Formula	System	Functional	Remark	Te 3d core-level binding energy shift relative to substitutional Te on the Si site in charge state +2 [eV]
diamond cubic Si	germanium-tellurium pair (Ge_Si–Te_Si), charge +2, atom: Te with 3 Si at 2.61 to 2.62 Å and 1 Ge at 2.69 Å, part of the defect	HSE06 ΔSCF on r2SCAN geometries	such values missed their lab check, which had only other elements; one k-point can split like atoms by about 0.3 eV	-0.09